Within r²SCAN, PbSe2 (lead diselenide) (#140) ((001) biaxial strain, ε∥ = +1.5%, ε⊥ = 0) is found to have an avg. NN distance rNN of 2.670 Å, a minimum first-shell coordination distance d_min of Pb of 3.239 Å and a maximum first-shell Pb–neighbour separation r_max of 3.239 Å.
Ge2LuO8Ta (#82) (same cell size and shape as ScGe2TaO8) was studied in r²SCAN, where its avg. NN distance rNN equals 1.816 Å and its average distance from the Lu site to its 8 nearest neighbors equals 2.239 Å.
ordered In0.2Sc0.2Al0.6N (#160) (+2.4% strain along the [0001] axis, no transverse cell relaxation) was studied in r²SCAN, where its avg. NN distance rNN equals 1.963 Å, its minimum first-shell coordination distance d_min of Sc equals 2.044 Å and its maximum first-shell Sc–neighbour separation r_max equals 2.176 Å.
Within r²SCAN, anhydrite (calcium sulphate) (+1.6% strain along the [100] axis, no transverse cell relaxation) is found to have an avg. NN distance rNN of 1.625 Å, a minimum first-shell coordination distance d_min of S of 1.479 Å and a maximum first-shell S–neighbour separation r_max of 1.481 Å.